Simulation summary

Ta₃TiC₂ in #6 by r²SCAN -> volume 13.6 Å³/atom
Mg₂Cd₄S₃Se₃ in #156, -1% biaxial strain in the (0001) plane by r²SCAN -> lowest optical phonon at the zone centre (negative if imaginary) 23.69 cm⁻¹, mean electronic relative permittivity 5.174, long-wavelength refractive index (mean over directions) 2.275
Ge₆SiC in #160, -0.5% uniaxial strain along [0001] by GFN1-xTB (tight binding) -> density of states within about 0.2 eV of the Fermi level 0.130 states/eV per atom, energy relative to the unstrained cell 0.224 meV/atom, uniaxial stress, positive in tension -0.626 GPa
Hf₂WCu in #123 by r²SCAN -> density of states within about 0.2 eV of the Fermi level 0.872 states/eV per atom, mean Fermi velocity 4.163 10⁵ m/s